Computed values

| compound | symmetry | system | method | computed band gap Eg [eV] |
|---|---|---|---|---|
| MoTi2Se3Te3 | P3m1 | - | rev-vdW-DF2 | 0.00 |
| Mg2CdZnTe4 | I-42m | -1% (001) biaxial strain | PBEsol+D3(BJ) | 1.60 |
| rhenium ditelluride | P-6m2 | - | rev-vdW-DF2 | 0.00 |
| Ta2W3N5 | Amm2 | - | DFT (PBEsol) | 0.00 |
| Sc2STe2 | R-3m | - | HSE06 hybrid DFT | 0.47 |
| YAlGeO5 | Pbam | +3% biaxial strain in the (010) plane | r2SCAN meta-GGA | 4.55 |
| Cu5Zn4In | P4/mmm | under uniaxial strain of +1.6% in the [110] direction, other dimensions fixed | DFT-LDA | 0.00 |
| Pb2CdBr6 | P-31m | -0.5% strain applied along the [11-20] axis | DSH | 4.38 |